DFT results

With r2SCAN meta-GGA, we obtain for the (010) surface of PdNiSn4 (space group P21/c) (10.4 Å film) (remark: doubtful: the cells may differ in a second way, such as a distortion that only some of them made, so their differences needn't come from the stated change) a surface energy of 0.70 J/m².